DFT results

With DFT (PBEsol), we obtain for InAl<sub>2</sub> (I4/mmm) a lowest zone-center optical phonon frequency (negative if imaginary) of 46.19 1/cm. Calculations on CaF2-type CoSi<sub>2</sub> (-0.8% (001) biaxial strain) with DFT (PBEsol) yield a lowest zone-center optical phonon frequency (negative if imaginary) of 333.1 1/cm.